DFT results

YLuSi2O7 (space group C2) was studied in HSEsol, where its calculated lowest direct band-gap energy E_dir equals 6.330 eV.
Within DFT-LDA, zincblende MgO (keeping the ZnO lattice) is found to have a calculated lowest direct band-gap energy E_dir of 3.787 eV. As measured, unstrained MgO (Fm-3m) has a band gap of 7.6 eV.
Within revTPSS, Ge4Si3C (space group Pm) is found to have a cell volume per atom of 18.7 Å3/atom.
ordered Ge0.25Si0.75 (space group P3m1) was studied in GFN1-xTB (tight binding), where its cell volume per atom equals 22.6 Å3/atom.